DFT results

We ran PBEsol on r2SCAN+rVV10 geometries on an unsupported (111) nanosheet comprising 5 cationic layers of m-ZrO₂ (P21/c) (with 2 H2O taken up on each face per 49 Å² cell) (remark: the same calculation in r2SCAN+rVV10 missed its lab check) and found that its surface energy (mean of both faces, relative to the crystal and free H2O at 0 K) is 0.28 J/m² and its energy change from the bare film (per H2O taken up, negative if favorable) is -1.543 eV.
We ran PBEsol on r2SCAN+rVV10 geometries on a free-standing (-101) film of 8 cation layers cut from monoclinic (P21/c) HfO2 (with 1 HF taken up on each face per 35 Å² cell) (remark: not checked against measurements) and found that its surface energy (mean of both faces, relative to the crystal and free HF at 0 K) is 0.39 J/m², its energy relative to the bulk monoclinic (P21/c) phase and free HF at 0 K is 105.3 meV per cation and its energy change from the bare film (per HF taken up, negative if favorable) is -2.396 eV.
We ran one-shot HSE06 on r2SCAN+rVV10 orbitals and geometries on an unsupported 8-cation-layer (110) slab cleaved from ferroelectric o-Hf₀.₅Zr₀.₅O₂ (Pca21) (polar axis c, Hf and Zr in alternate planes, with 2 H2O taken up on each face per 37 Å² cell) (remark: the same calculation in r2SCAN+rVV10 missed its lab check) and found that its surface energy (mean of both faces, relative to the crystal and free H2O at 0 K) is 0.08 J/m² and its energy change from the bare film (per H2O taken up, negative if favorable) is -1.741 eV.